Calculated properties

crystal  symmetry  functional  ρ_calc [g/cc]  energy relative to competing phases [meV per atom]  atomisation energy per atom [eV per atom]
trigonal Sr2CaF6  P3_112  r2SCAN+rVV10  4.04  12  5.54